DFT results

crystal, case, theory, remark, result
non-crystalline InGaZnO4, "In atom (bonded to 6 O; to 5 O without the defect; 2.58 Å from the defect) at interstitial H (charge +1; as a hydroxyl; nearest metals Zn at 2.5 Å, Zn at 2.5 Å, In at 2.6 Å, Zn at 2.7 Å and Ga at 3.1 Å)", DFT (r2SCAN), "such values missed their lab check, which had only other elements; a learned potential made the glass; includes a lasting rearrangement of the glass", ¹¹⁵In NMR quadrupolar coupling parameter C_Q -134 MHz; electric-field-gradient (EFG) asymmetry η 0.15
"indium zinc oxide (amorphous, 1 In per 3 Zn)", "In atom (bonded to 5 O at 2.11 to 2.27 Å), pristine, quenched model 4", LAK on r2SCAN geometries, "such values missed their lab check, which had only other elements; a learned potential made the glass", ¹¹⁵In NMR quadrupolar coupling parameter C_Q 244 MHz
"amorphous mixed oxide of indium, gallium and zinc in the atomic proportions 4:2:3", "In atom (bonded to 6 O; 2.98 Å from the defect) at interstitial H (charge -1; as H on metal; nearest metals Zn at 1.6 Å, In at 2.1 Å, In at 2.9 Å, In at 3.0 Å and In at 3.1 Å)", LAK on r2SCAN geometries, "such values missed their lab check, which had only other elements; a learned potential made the glass; usually not the lowest form at this charge", ¹¹⁵In NMR quadrupolar coupling parameter C_Q 156 MHz
amorphous In-Ga-Zn oxide (In:Ga:Zn = 10:1:1), "In atom (bonded to 6 O; 2.75 Å from the defect) at interstitial H (charge -1; as a hydroxyl; nearest metals Ga at 2.4 Å, In at 2.4 Å, Zn at 2.6 Å, In at 2.8 Å and In at 3.1 Å)", HSE06 on r2SCAN geometries, "such values missed their lab check, which had only other elements; a learned potential made the glass; metals trap two of the electrons, and in HSE06 such forms are almost never as stable as charge +1; includes a lasting rearrangement of the glass", ¹¹⁵In NMR quadrupolar coupling parameter C_Q 267 MHz
"indium gallium oxide (amorphous, 3 In per 1 Ga)", "In atom (bonded to 5 O at 2.03 to 2.31 Å), pristine, quenched model 2", DFT (r2SCAN), "such values missed their lab check, which had only other elements; a learned potential made the glass", ¹¹⁵In NMR quadrupolar coupling parameter C_Q 217 MHz; electric-field-gradient (EFG) asymmetry η 0.38
"indium zinc oxide (amorphous, 1 In per 1 Zn)", "In atom (bonded to 6 O; 2.90 Å from the defect) at interstitial H (charge -1; as H on metal; nearest metals In at 1.8 Å, In at 2.0 Å, In at 2.9 Å, In at 2.9 Å and In at 3.0 Å)", HSE06 on r2SCAN geometries, "such values missed their lab check, which had only other elements; a learned potential made the glass; usually not the lowest form at this charge", ¹¹⁵In NMR quadrupolar coupling parameter C_Q 122 MHz
amorphous In2O3, "In atom (bonded to 6 O; 2.62 Å from the defect) at interstitial H (charge +1; as a hydroxyl; nearest metals In at 2.6 Å, In at 2.6 Å, In at 2.9 Å, In at 3.0 Å and In at 3.2 Å)", DFT (r2SCAN), "such values missed their lab check, which had only other elements; a learned potential made the glass", ¹¹⁵In NMR quadrupolar coupling parameter C_Q -217 MHz; electric-field-gradient (EFG) asymmetry η 0.65